DFT results

Task: estimate the GFN1-xTB (tight binding) result for GeSi3 [R3m] (-1.5% biaxial strain in the (0001) plane).
Answer: elastic strain energy 5.662 meV atom⁻¹ and direction-averaged in-plane stress σip (positive for tension) -2.733 GPa

Q: What does r²SCAN give for orthorhombic Fe2MnPd7Pt2 [No. 25] (remark: doubtful: it includes the strain energy of another functional's geometry)?
A: The formation energy is -0.27 eV per atom.